Calculated properties

crystal; system; method; remark; base-10 logarithm of the per-site net rate in s⁻¹ at 150 °C, assuming no competing reactions; base-10 logarithm of the per-site net rate in s⁻¹ at 250 °C, assuming no competing reactions; base-10 logarithm of the per-site net rate in s⁻¹ at 350 °C, assuming no competing reactions
SiOCH, modeled as methylated amorphous SiO2 with 2.8 Si-CH3 and 1.4 OH per nm²; "reaction O-[C4H12NSi]* + Ru(EtCp)2 → O-Ru(EtCp)* + [C4H12NSi]EtCp (Ru(EtCp)2 = bis(ethylcyclopentadienyl)ruthenium) at a full inhibitor layer of bis(dimethylamino)dimethylsilane (bound by SiMe2(NMe2)2 + H* → SiC4H12N* + C2H7N; 0.7 per nm²), supercell area 1.45 nm², p_gas = 10 Pa"; transition-state theory on HSE06-D3(BJ)//r2SCAN+rVV10; "not checked against measurements; a higher saddle may lie on the way; from a constrained structure, not a true saddle; one patch of a glass that a learned potential made; the slab may have a lower form; with estimated vibrations"; -41.0; -33.4; -28.2